PBEsol gives the magnesium indium gallium sulfide MgInGa4S8 [F-43m] (remark: without LO-TO splitting) a highest Γ-point phonon frequency of 372 cm^-1.

MACE-MPA-0 (machine-learned potential) gives BaSrCdB2O6 [Cm] (remark: without LO-TO splitting) a highest Γ-point phonon frequency of 1188 cm^-1.

PET-OMAD-S (machine-learned potential) gives intermetallic MgCu2Zn4 [I4/mmm] (remark: without LO-TO splitting) a highest Γ-point phonon frequency of 271 cm^-1.

r2SCAN predicts that ZnGa4P4S [R3m] (+1.5% biaxial strain in the (11-20) plane) (remark: without LO-TO splitting) has a highest Γ-point phonon frequency of 374 cm^-1.